Simulation summary

At the SG4 level, a neutral Ga vacancy (4-fold site) in La2Ir4CuGa3 (space group P-4m2) (30-atom cell) shows a density of states N(E) averaged over approximately E_F ± 0.4 eV of 0.531 states/eV per atom.
According to optB86b-vdW, Ir₂Si (space group Pnma, no. 62) has a density of states N(E) averaged over approximately E_F ± 0.4 eV of 0.493 states/eV per atom.
At the DFT-PBEsol level, a substitutional W impurity at the Ta site (W_Ta) in TaNbSi₃C₅ (space group P3m1, no. 156) (1-in-4 replacement) shows a density of states N(E) averaged over approximately E_F ± 0.4 eV of 0.353 states/eV per atom.
According to DFT-HSE06, a substitutional Sc impurity at the Ta site (Sc_Ta) (6-fold site) in Ta₃C₂ (space group R3̄m, no. 166) (1-in-21 replacement) has a density of states N(E) averaged over approximately E_F ± 0.4 eV of 0.242 states/eV per atom.
At the DFT-PBEsol level, a substitutional Cd impurity at the Mg site (Cd_Mg) (next to 9 Mg and 3 Zr) in Mg₃Zr₂ (space group R3̄m, no. 166) (8.33% Cd doping) shows a density of states N(E) averaged over approximately E_F ± 0.4 eV of 0.802 states/eV per atom.
At the HISS level, a neutral As antisite on the Ni site (As_Ni) (4-fold site) in La₂PdNi₃As₄ (space group P4̄m2, no. 115) (calculated in a cell of 30 atoms) shows a density of states N(E) averaged over approximately E_F ± 0.4 eV of 0.271 states/eV per atom.
According to optB88-vdW, La7Pt28Al19Sn2 (space group P1) (close pair) has a density of states N(E) averaged over approximately E_F ± 0.4 eV of 0.311 states/eV per atom.
According to DFT-r2SCAN, Nb substituting for Ti (site 1 of 3) in Ti3TaAl8 (space group Amm2) (1 in 9) has a density of states N(E) averaged over approximately E_F ± 0.4 eV of 0.396 states/eV per atom.
At the DFT-PBEsol level, Hf₃Co₄Si₄ (space group Immm, no. 71) shows a density of states N(E) averaged over approximately E_F ± 0.4 eV of 0.649 states/eV per atom.
At the r2SCAN+rVV10 level, Y₄GeBiSe₂ (space group P2/m, no. 10) shows a density of states N(E) averaged over approximately E_F ± 0.4 eV of 0.265 states/eV per atom.
According to SOGGA, a substitutional Ce impurity at the La site (Ce_La) in La₂Rh₂In (space group P4/mbm, no. 127) (1-in-12 replacement) has a density of states N(E) averaged over approximately E_F ± 0.4 eV of 0.728 states/eV per atom.
At the OFR2 level, Ir substituting for W in W2B (space group I4/mcm) (1 in 16) shows a density of states N(E) averaged over approximately E_F ± 0.4 eV of 0.492 states/eV per atom.
At the DFT-r2SCAN level, the neutral Ga vacancy (V_Ga) (next to 6 Ru and 3 Sc) in ScRuGa (space group P6̄2m, no. 189) (calculated in a cell of 27 atoms) shows a density of states N(E) averaged over approximately E_F ± 0.4 eV of 0.554 states/eV per atom.
According to DFT-HSE06, the neutral vanadium vacancy (Vac_V) (site 2 of 2) in V₄W₃ (space group I4/mmm, no. 139) (calculated in a cell of 35 atoms) has a density of states N(E) averaged over approximately E_F ± 0.4 eV of 0.807 states/eV per atom.
At the DFT-PBEsol level, TaRhGe (space group Pnma, no. 62) shows a density of states N(E) averaged over approximately E_F ± 0.4 eV of 0.393 states/eV per atom.
At the r2SCAN+D3(BJ) level, O substituting for Se in 2H-NbSe2 (space group P63/mmc) (1 in 16) (remark: doubtful: the cells may differ in a second way, such as a distortion that only some of them made, so their differences needn't come from the stated change) shows a density of states N(E) averaged over approximately E_F ± 0.4 eV of 0.665 states/eV per atom.
According to DFT-r2SCAN, a substitutional Cu impurity at the Cr site (Cu_Cr) (13-fold site) in Cr₃Ru (space group P4/mmm, no. 123) (1-in-24 replacement) (remark: doubtful) has a density of states N(E) averaged over approximately E_F ± 0.4 eV of 0.722 states/eV per atom, a spin polarization P close to the Fermi level of 50.57 %, a net spin magnetisation per cell of 10.42 μB and a largest local magnetic moment (spin contribution) of 1.943 μB.
At the OFR2 level, a neutral Ge vacancy (site 6 of 10) in Ge10Si5C (space group Pm) (64-atom cell) shows a density of states N(E) averaged over approximately E_F ± 0.4 eV of 0.131 states/eV per atom.
At the BEEF-vdW level, Ta₄VMoC₄ (space group P1̄, no. 2) shows a density of states N(E) averaged over approximately E_F ± 0.4 eV of 0.590 states/eV per atom.
According to GAM, CuMnSnSe4 (space group Imma) has a density of states N(E) averaged over approximately E_F ± 0.4 eV of 0.321 states/eV per atom, a spin polarization P close to the Fermi level of 39.99 % and a largest local magnetic moment (spin contribution) of 3.800 μB.
According to mBEEF, Hf2AgS4 (space group Fd-3m) has a density of states N(E) averaged over approximately E_F ± 0.4 eV of 0.383 states/eV per atom.
At the BEEF-vdW level, RbUCuS₃ (space group Cmcm, no. 63) shows a density of states N(E) averaged over approximately E_F ± 0.4 eV of 0.641 states/eV per atom, a spin polarization P close to the Fermi level of 99.62 % and a largest local magnetic moment (spin contribution) of 2.054 μB.
According to DFT-PBEsol, a substitutional Zn impurity at the Si site (Zn_Si) in TaNiSi (space group R3̄m, no. 166) (1-in-8 replacement) has a density of states N(E) averaged over approximately E_F ± 0.4 eV of 0.580 states/eV per atom.
At the DFT-r2SCAN level, Ge substituting for Ga in Zr6GaBi (space group Pm-3) (1 in 4) shows a density of states N(E) averaged over approximately E_F ± 0.4 eV of 1.163 states/eV per atom.
According to r2SCAN+rVV10+SOC, a substitutional Li impurity at the Zn site (Li_Zn) in ScZr₂Rh₄Zn (space group R3̄m, no. 166) (1-in-4 replacement) has a density of states N(E) averaged over approximately E_F ± 0.4 eV of 0.506 states/eV per atom.
At the MS0 level, W₅MoIr₅Cu (space group Pm, no. 6) shows a density of states N(E) averaged over approximately E_F ± 0.4 eV of 0.572 states/eV per atom.
According to DFT-r2SCAN, CoPtSi (space group F4̄3m, no. 216) has a density of states N(E) averaged over approximately E_F ± 0.4 eV of 0.518 states/eV per atom.
At the DFT-HSE06 level, Nb substituting for Zr in Zr3Au3Cu2 (space group P-62m) (1 in 9) shows a density of states N(E) averaged over approximately E_F ± 0.4 eV of 0.639 states/eV per atom.
At the DFT (LDA) level, Cu₃SbSe₄ (space group I4̄2m, no. 121) shows a density of states N(E) averaged over approximately E_F ± 0.4 eV of 0.374 states/eV per atom.
According to r2SCAN+rVV10, TaNb4Fe (space group C2/m) has a density of states N(E) averaged over approximately E_F ± 0.4 eV of 0.963 states/eV per atom, a spin polarization P close to the Fermi level of -2.21 % and a largest local magnetic moment (spin contribution) of 2.060 μB.
At the DFT-HSE06 level, a substitutional S impurity at the N site (S_N) (site 2 of 2) in zeta-Ti₄N₃ (1-in-12 replacement) (remark: doubtful: the average over energy may be far from the value at the Fermi level itself, and can even change the other way) shows a density of states N(E) averaged over approximately E_F ± 0.4 eV of 0.338 states/eV per atom.
According to DFT (LDA), La₂Ru₂Al (space group C2/c, no. 15) has a density of states N(E) averaged over approximately E_F ± 0.4 eV of 0.611 states/eV per atom.